Relaxed structures from a DFT study of BCl3 adsorbed on β-Si3N4(0001) with 6.0 Cl and 6.0 NH per nm²

They can include metastable forms and reference structures, such as a clean host or a free molecule. Learned potentials proposed many of the starting structures, and made any amorphous part.

A slab (BCl12H27N60Si45), relaxed in r2SCAN+rVV10 with the first 60 atoms held:
145
Lattice="13.1581 0 0 -6.5791 11.3953 0 0 0 30" pbc="T T F"
H 10.907 0.976 5
H 6.859 1.361 5
H 1.971 1.461 5
H 4.328 4.775 5
H 0.28 5.159 5
H 8.55 5.26 5
H -2.251 8.573 5
H 6.859 8.957 5
H 1.971 9.058 5
H 4.546 1.866 5.36
H -0.657 2.727 5.36
H 9.268 3.005 5.359
H -2.033 5.664 5.36
H 5.922 6.525 5.36
H 2.689 6.803 5.359
H 4.546 9.463 5.36
H -0.657 10.323 5.36
H -3.89 10.602 5.359
N 8.772 0 6.197
Si 10.487 0.212 6.197
Si 7.731 1.379 6.197
Si 1.52 2.207 6.197
N -0.203 2.392 6.197
N 4.609 2.426 6.197
N 8.752 2.779 6.197
N 2.193 3.798 6.197
Si 3.908 4.011 6.197
Si 1.152 5.177 6.197
Si 8.099 6.006 6.197
N -1.97 6.225 6.197
N 6.376 6.191 6.197
N 2.173 6.577 6.197
N -4.386 7.597 6.197
Si -2.672 7.809 6.197
Si 7.731 8.975 6.197
Si 1.52 9.804 6.197
N -0.203 9.989 6.197
N 4.609 10.023 6.197
N -4.406 10.375 6.197
N 4.386 0 7.649
N 10.985 1.02 7.649
N 1.97 1.372 7.649
N 6.782 1.406 7.649
Si 5.059 1.591 7.649
Si -1.152 2.42 7.649
Si 9.251 3.586 7.649
N -2.193 3.799 7.649
N 4.406 4.818 7.649
N 0.203 5.205 7.649
N 8.549 5.171 7.649
Si -1.52 5.389 7.649
Si 5.427 6.218 7.649
Si 2.672 7.384 7.649
N 4.386 7.597 7.649
N -2.173 8.617 7.649
N 1.97 8.969 7.649
N 6.782 9.003 7.649
Si 5.059 9.188 7.649
Si -1.152 10.017 7.649
Si -3.908 11.183 7.649
N 8.772 0 9.105
Si 10.488 0.205 9.099
Si 7.736 1.384 9.098
Si 1.512 2.209 9.098
N -0.214 2.388 9.097
N 4.618 2.419 9.098
N 8.754 2.79 9.097
N 2.193 3.799 9.105
Si 3.909 4.004 9.099
Si 1.157 5.182 9.098
Si 8.091 6.008 9.099
N -1.962 6.217 9.097
N 6.364 6.187 9.098
N 2.176 6.588 9.098
N -4.386 7.597 9.105
Si -2.67 7.802 9.098
Si 7.736 8.981 9.099
Si 1.513 9.806 9.099
N -0.214 9.985 9.098
N 4.618 10.015 9.098
N -4.404 10.387 9.098
N 4.386 0 10.647
N 10.968 1.025 10.551
N 1.983 1.384 10.55
N 6.786 1.389 10.55
Si 5.069 1.587 10.558
Si -1.161 2.413 10.557
Si 9.248 3.597 10.557
N -2.193 3.798 10.645
N 4.388 4.824 10.552
N 0.207 5.188 10.551
N 8.561 5.182 10.551
Si -1.51 5.385 10.556
Si 5.418 6.211 10.558
Si 2.67 7.395 10.558
N 4.386 7.597 10.648
N -2.19 8.622 10.55
N 1.983 8.981 10.552
N 6.786 8.986 10.552
Si 5.069 9.184 10.558
Si -1.161 10.01 10.558
Si -3.91 11.194 10.558
N -0.143 2.394 11.921
N 4.577 2.479 11.923
N 8.723 2.725 11.921
N 6.436 6.19 11.923
N -2.002 6.276 11.921
N 2.142 6.525 11.923
N -0.142 9.99 11.923
N 4.579 10.076 11.923
N -4.436 10.322 11.923
Si 10.465 0.22 11.994
Si 7.736 1.357 11.992
Si 1.535 2.223 11.991
Si 3.885 4.017 11.994
Si 1.156 5.155 11.993
Si 8.115 6.02 11.994
Si -2.694 7.815 11.991
Si 7.736 8.953 11.994
Si 1.536 9.82 11.994
N 8.772 0 12.061
N 2.192 3.799 12.06
N -4.387 7.596 12.06
H 4.583 1.954 12.788
H -0.601 2.654 12.785
H 9.177 2.991 12.785
H -1.998 5.75 12.785
H 5.978 6.45 12.787
H 2.596 6.791 12.787
H 4.582 9.549 12.787
H -0.6 10.247 12.788
H -3.984 10.589 12.788
Cl 10.968 1.097 13.797
Cl 2.037 1.348 13.794
Cl 6.726 1.357 13.795
Cl 4.388 4.89 13.801
Cl 8.624 5.147 13.798
Cl 0.145 5.152 13.797
Cl -2.187 8.688 13.794
Cl 2.041 8.948 13.801
Cl 6.728 8.952 13.801
Cl 4.407 1.725 16.606
Cl -0.749 10.464 16.61
Cl -3.761 10.559 16.595
B -2.227 11.381 16.607

A slab (BCl12H27N60Si45), relaxed in r2SCAN+rVV10 with the first 60 atoms held:
145
Lattice="13.1581 0 0 -6.5791 11.3953 0 0 0 30" pbc="T T F"
H 10.907 0.976 5
H 6.859 1.361 5
H 1.971 1.461 5
H 4.328 4.775 5
H 0.28 5.159 5
H 8.55 5.26 5
H -2.251 8.573 5
H 6.859 8.957 5
H 1.971 9.058 5
H 4.546 1.866 5.36
H -0.657 2.727 5.36
H 9.268 3.005 5.359
H -2.033 5.664 5.36
H 5.922 6.525 5.36
H 2.689 6.803 5.359
H 4.546 9.463 5.36
H -0.657 10.323 5.36
H -3.89 10.602 5.359
N 8.772 0 6.197
Si 10.487 0.212 6.197
Si 7.731 1.379 6.197
Si 1.52 2.207 6.197
N -0.203 2.392 6.197
N 4.609 2.426 6.197
N 8.752 2.779 6.197
N 2.193 3.798 6.197
Si 3.908 4.011 6.197
Si 1.152 5.177 6.197
Si 8.099 6.006 6.197
N -1.97 6.225 6.197
N 6.376 6.191 6.197
N 2.173 6.577 6.197
N -4.386 7.597 6.197
Si -2.672 7.809 6.197
Si 7.731 8.975 6.197
Si 1.52 9.804 6.197
N -0.203 9.989 6.197
N 4.609 10.023 6.197
N -4.406 10.375 6.197
N 4.386 0 7.649
N 10.985 1.02 7.649
N 1.97 1.372 7.649
N 6.782 1.406 7.649
Si 5.059 1.591 7.649
Si -1.152 2.42 7.649
Si 9.251 3.586 7.649
N -2.193 3.799 7.649
N 4.406 4.818 7.649
N 0.203 5.205 7.649
N 8.549 5.171 7.649
Si -1.52 5.389 7.649
Si 5.427 6.218 7.649
Si 2.672 7.384 7.649
N 4.386 7.597 7.649
N -2.173 8.617 7.649
N 1.97 8.969 7.649
N 6.782 9.003 7.649
Si 5.059 9.188 7.649
Si -1.152 10.017 7.649
Si -3.908 11.183 7.649
N 8.772 0 9.104
Si 10.488 0.206 9.099
Si 7.736 1.384 9.098
Si 1.513 2.209 9.099
N -0.214 2.388 9.098
N 4.617 2.419 9.098
N 8.755 2.789 9.098
N 2.193 3.798 9.104
Si 3.909 4.004 9.098
Si 1.156 5.182 9.098
Si 8.092 6.008 9.098
N -1.962 6.217 9.098
N 6.365 6.187 9.098
N 2.176 6.588 9.098
N -4.386 7.597 9.104
Si -2.67 7.803 9.098
Si 7.736 8.981 9.099
Si 1.513 9.806 9.098
N -0.214 9.986 9.098
N 4.618 10.016 9.098
N -4.404 10.387 9.098
N 6.785 1.388 10.549
N 4.388 4.825 10.549
N 8.564 5.182 10.549
N 4.386 0.001 10.649
N 10.968 1.026 10.551
N 1.984 1.384 10.551
Si 5.069 1.588 10.558
Si -1.16 2.413 10.558
Si 9.249 3.596 10.558
N -2.193 3.798 10.648
N 0.206 5.187 10.55
Si -1.51 5.386 10.558
Si 5.419 6.212 10.558
Si 2.67 7.395 10.558
N 4.386 7.597 10.649
N -2.191 8.624 10.55
N 1.984 8.981 10.55
N 6.786 8.986 10.551
Si 5.069 9.185 10.558
Si -1.16 10.01 10.558
Si -3.91 11.194 10.558
N -0.141 2.389 11.924
N 4.58 2.483 11.923
N 8.719 2.725 11.922
N 6.44 6.189 11.922
N -1.999 6.28 11.922
N 2.14 6.525 11.922
N -0.141 9.987 11.922
N 4.581 10.078 11.924
N -4.44 10.324 11.924
Si 10.465 0.22 11.993
Si 7.734 1.354 11.991
Si 1.538 2.223 11.993
Si 3.885 4.021 11.991
Si 1.155 5.155 11.993
Si 8.118 6.021 11.99
Si -2.692 7.818 11.993
Si 7.735 8.953 11.993
Si 1.537 9.818 11.993
N 8.772 -0.001 12.059
N 2.192 3.799 12.059
N -4.385 7.598 12.058
H 4.58 1.957 12.787
H -0.599 2.652 12.788
H 9.176 2.988 12.786
H -1.995 5.753 12.787
H 5.983 6.452 12.786
H 2.595 6.79 12.786
H 4.581 9.55 12.787
H -0.599 10.247 12.787
H -3.982 10.588 12.787
Cl 10.96 1.102 13.799
Cl 6.719 1.345 13.792
Cl 2.053 1.353 13.799
Cl 4.383 4.908 13.79
Cl 0.144 5.148 13.797
Cl 8.636 5.147 13.791
Cl -2.193 8.697 13.797
Cl 2.049 8.947 13.797
Cl 6.724 8.941 13.799
Cl 5.163 2.834 16.777
Cl 8.165 3.109 16.783
B 6.585 3.838 16.773
Cl 6.426 5.571 16.78

A slab (BCl12H27N60Si45), relaxed in r2SCAN+rVV10 with the first 60 atoms held:
145
Lattice="13.1581 0 0 -6.5791 11.3953 0 0 0 30" pbc="T T F"
H 10.907 0.976 5
H 6.859 1.361 5
H 1.971 1.461 5
H 4.328 4.775 5
H 0.28 5.159 5
H 8.55 5.26 5
H -2.251 8.573 5
H 6.859 8.957 5
H 1.971 9.058 5
H 4.546 1.866 5.36
H -0.657 2.727 5.36
H 9.268 3.005 5.359
H -2.033 5.664 5.36
H 5.922 6.525 5.36
H 2.689 6.803 5.359
H 4.546 9.463 5.36
H -0.657 10.323 5.36
H -3.89 10.602 5.359
N 8.772 0 6.197
Si 10.487 0.212 6.197
Si 7.731 1.379 6.197
Si 1.52 2.207 6.197
N -0.203 2.392 6.197
N 4.609 2.426 6.197
N 8.752 2.779 6.197
N 2.193 3.798 6.197
Si 3.908 4.011 6.197
Si 1.152 5.177 6.197
Si 8.099 6.006 6.197
N -1.97 6.225 6.197
N 6.376 6.191 6.197
N 2.173 6.577 6.197
N -4.386 7.597 6.197
Si -2.672 7.809 6.197
Si 7.731 8.975 6.197
Si 1.52 9.804 6.197
N -0.203 9.989 6.197
N 4.609 10.023 6.197
N -4.406 10.375 6.197
N 4.386 0 7.649
N 10.985 1.02 7.649
N 1.97 1.372 7.649
N 6.782 1.406 7.649
Si 5.059 1.591 7.649
Si -1.152 2.42 7.649
Si 9.251 3.586 7.649
N -2.193 3.799 7.649
N 4.406 4.818 7.649
N 0.203 5.205 7.649
N 8.549 5.171 7.649
Si -1.52 5.389 7.649
Si 5.427 6.218 7.649
Si 2.672 7.384 7.649
N 4.386 7.597 7.649
N -2.173 8.617 7.649
N 1.97 8.969 7.649
N 6.782 9.003 7.649
Si 5.059 9.188 7.649
Si -1.152 10.017 7.649
Si -3.908 11.183 7.649
N 8.772 0 9.105
Si 10.489 0.206 9.098
Si 7.736 1.384 9.098
Si 1.512 2.209 9.098
N -0.215 2.389 9.098
N 4.617 2.418 9.098
N 8.755 2.79 9.098
N 2.193 3.799 9.105
Si 3.909 4.003 9.098
Si 1.157 5.182 9.099
Si 8.092 6.008 9.099
N -1.961 6.217 9.098
N 6.365 6.187 9.098
N 2.176 6.588 9.098
N -4.386 7.597 9.105
Si -2.669 7.803 9.099
Si 7.736 8.981 9.098
Si 1.513 9.806 9.098
N -0.215 9.985 9.098
N 4.618 10.016 9.098
N -4.404 10.387 9.098
N 4.39 4.824 10.549
N 4.386 0 10.648
N 10.968 1.026 10.55
N 1.983 1.383 10.55
N 6.786 1.39 10.55
Si 5.07 1.587 10.557
Si -1.161 2.414 10.557
Si 9.249 3.597 10.557
N -2.193 3.8 10.647
N 0.207 5.188 10.551
N 8.562 5.182 10.551
Si -1.51 5.387 10.558
Si 5.419 6.212 10.557
Si 2.669 7.395 10.558
N 4.386 7.597 10.648
N -2.19 8.622 10.551
N 1.982 8.98 10.551
N 6.786 8.986 10.551
Si 5.069 9.185 10.558
Si -1.16 10.01 10.558
Si -3.91 11.193 10.558
N -0.142 2.393 11.922
N 4.579 2.48 11.922
N 8.722 2.725 11.922
N 6.437 6.192 11.922
N -2 6.279 11.924
N 2.142 6.524 11.923
N -0.141 9.989 11.923
N 4.579 10.078 11.923
N -4.437 10.322 11.923
Si 10.465 0.221 11.993
Si 7.735 1.357 11.992
Si 1.536 2.222 11.992
Si 3.885 4.018 11.99
Si 1.156 5.154 11.994
Si 8.116 6.021 11.994
Si -2.693 7.818 11.994
Si 7.735 8.953 11.994
Si 1.538 9.82 11.993
N 8.772 0 12.059
N 2.193 3.798 12.059
N -4.386 7.596 12.061
H 4.573 1.949 12.784
H -0.599 2.654 12.786
H 9.178 2.989 12.786
H -2.001 5.751 12.787
H 5.982 6.461 12.785
H 2.597 6.789 12.787
H 4.578 9.55 12.786
H -0.597 10.258 12.786
H -3.98 10.585 12.786
Cl 10.965 1.1 13.797
Cl 2.048 1.35 13.795
Cl 6.725 1.35 13.795
Cl 4.388 4.9 13.792
Cl 0.148 5.147 13.8
Cl 8.621 5.146 13.799
Cl -2.194 8.7 13.798
Cl 2.05 8.947 13.797
Cl 6.723 8.946 13.797
Cl 4.415 0.905 16.553
B 4.4 2.634 16.781
Cl 2.886 3.474 16.93
Cl 5.901 3.506 16.866

A slab (BCl12H27N60Si45), relaxed in r2SCAN+rVV10 with the first 60 atoms held:
145
Lattice="13.1581 0 0 -6.5791 11.3953 0 0 0 30" pbc="T T F"
H 10.907 0.976 5
H 6.859 1.361 5
H 1.971 1.461 5
H 4.328 4.775 5
H 0.28 5.159 5
H 8.55 5.26 5
H -2.251 8.573 5
H 6.859 8.957 5
H 1.971 9.058 5
H 4.546 1.866 5.36
H -0.657 2.727 5.36
H 9.268 3.005 5.359
H -2.033 5.664 5.36
H 5.922 6.525 5.36
H 2.689 6.803 5.359
H 4.546 9.463 5.36
H -0.657 10.323 5.36
H -3.89 10.602 5.359
N 8.772 0 6.197
Si 10.487 0.212 6.197
Si 7.731 1.379 6.197
Si 1.52 2.207 6.197
N -0.203 2.392 6.197
N 4.609 2.426 6.197
N 8.752 2.779 6.197
N 2.193 3.798 6.197
Si 3.908 4.011 6.197
Si 1.152 5.177 6.197
Si 8.099 6.006 6.197
N -1.97 6.225 6.197
N 6.376 6.191 6.197
N 2.173 6.577 6.197
N -4.386 7.597 6.197
Si -2.672 7.809 6.197
Si 7.731 8.975 6.197
Si 1.52 9.804 6.197
N -0.203 9.989 6.197
N 4.609 10.023 6.197
N -4.406 10.375 6.197
N 4.386 0 7.649
N 10.985 1.02 7.649
N 1.97 1.372 7.649
N 6.782 1.406 7.649
Si 5.059 1.591 7.649
Si -1.152 2.42 7.649
Si 9.251 3.586 7.649
N -2.193 3.799 7.649
N 4.406 4.818 7.649
N 0.203 5.205 7.649
N 8.549 5.171 7.649
Si -1.52 5.389 7.649
Si 5.427 6.218 7.649
Si 2.672 7.384 7.649
N 4.386 7.597 7.649
N -2.173 8.617 7.649
N 1.97 8.969 7.649
N 6.782 9.003 7.649
Si 5.059 9.188 7.649
Si -1.152 10.017 7.649
Si -3.908 11.183 7.649
N 8.772 0 9.105
Si 10.488 0.205 9.098
Si 7.736 1.384 9.098
Si 1.512 2.209 9.098
N -0.215 2.389 9.098
N 4.617 2.419 9.098
N 8.754 2.79 9.098
N 2.193 3.799 9.105
Si 3.909 4.004 9.099
Si 1.157 5.182 9.098
Si 8.092 6.008 9.099
N -1.962 6.217 9.098
N 6.365 6.186 9.098
N 2.176 6.588 9.098
N -4.386 7.597 9.105
Si -2.67 7.803 9.098
Si 7.736 8.981 9.098
Si 1.513 9.806 9.098
N -0.214 9.985 9.098
N 4.618 10.015 9.098
N -4.404 10.387 9.098
N 10.968 1.026 10.55
N 1.983 1.383 10.55
N 0.206 5.188 10.55
N 4.386 0 10.648
N 6.786 1.389 10.551
Si 5.069 1.588 10.558
Si -1.161 2.413 10.557
Si 9.248 3.596 10.558
N -2.194 3.799 10.648
N 4.389 4.824 10.551
N 8.562 5.182 10.551
Si -1.51 5.386 10.557
Si 5.42 6.211 10.558
Si 2.67 7.395 10.557
N 4.387 7.597 10.648
N -2.191 8.623 10.551
N 1.984 8.98 10.55
N 6.786 8.986 10.551
Si 5.069 9.184 10.557
Si -1.16 10.01 10.558
Si -3.909 11.193 10.557
N -0.142 2.392 11.922
N 4.578 2.48 11.923
N 8.721 2.725 11.922
N 6.438 6.189 11.924
N -2.002 6.279 11.922
N 2.143 6.523 11.921
N -0.141 9.988 11.922
N 4.578 10.077 11.921
N -4.436 10.322 11.922
Si 10.465 0.22 11.992
Si 7.735 1.355 11.993
Si 1.537 2.223 11.991
Si 3.885 4.019 11.993
Si 1.156 5.155 11.991
Si 8.117 6.02 11.994
Si -2.694 7.818 11.993
Si 7.735 8.953 11.993
Si 1.538 9.819 11.993
N 8.772 0 12.059
N 2.192 3.799 12.059
N -4.387 7.597 12.062
H 4.581 1.953 12.787
H -0.6 2.661 12.784
H 9.181 2.985 12.785
H -2.002 5.751 12.786
H 5.98 6.454 12.787
H 2.597 6.789 12.786
H 4.577 9.55 12.785
H -0.598 10.251 12.786
H -3.976 10.582 12.785
Cl 10.964 1.099 13.794
Cl 2.045 1.347 13.794
Cl 6.723 1.349 13.797
Cl 4.383 4.895 13.8
Cl 8.631 5.146 13.797
Cl 0.143 5.151 13.792
Cl -2.193 8.697 13.797
Cl 2.049 8.945 13.796
Cl 6.724 8.954 13.799
Cl -1.497 3.413 16.541
B 0.002 2.552 16.775
Cl -0.007 0.816 16.873
Cl 1.495 3.43 16.917
